Simulation summary

Crystal; Space group; System; Method; Volume per atom [Å3/atom]
Cu2CaO2; I4_1/amd, No. 141; -; hybrid DFT (HSE06); 13.3
In2Li6AsP3; C2, No. 5; no spin; DFT (r2SCAN); 18.5